Simulation summary

r2SCAN+rVV10 gives FeTa2S6 in Cm a rms displacement along one axis at 0 K (Fe) of 0.038 Å, a rms displacement along one axis at 0 K (Ta) of 0.030 Å and a rms displacement along one axis at 0 K (S) of 0.046 Å.
r2SCAN predicts that CaCuSi4O10 in P4/ncc has a rms displacement along one axis at 0 K (Ca) of 0.049 Å, a rms displacement along one axis at 0 K (Cu) of 0.040 Å, a rms displacement along one axis at 0 K (Si) of 0.042 Å and a rms displacement along one axis at 0 K (O) of 0.062 Å.
r2SCAN gives monoclinic gadolinium oxyorthosilicate in P2_1/c, no. 14 a rms displacement along one axis at 0 K (Gd) of 0.031 Å, a rms displacement along one axis at 0 K (Si) of 0.040 Å and a rms displacement along one axis at 0 K (O) of 0.058 Å.
r2SCAN predicts that SrGeO3 in Pm-3m has a rms displacement along one axis at 0 K (Sr) of 0.037 Å, a rms displacement along one axis at 0 K (Ge) of 0.032 Å and a rms displacement along one axis at 0 K (O) of 0.057 Å.